Simulation summary

When the B_Si–H complex near the Si(001)/SiO2 interface (0.6 Å into the Si from interface 1) is calculated with DFT-HSE06 (remark: one site in one model; one charge is only metastable; this method missed its lab check), the trap energy ET − EV for the +1/0 transition, referenced to the Si valence band is -1.60 eV, the trap energy ET − EV for the 0/-1 transition, referenced to the Si valence band is 3.26 eV and the trap energy ET − EV for the 0/-2 transition, referenced to the Si valence band is 2.15 eV.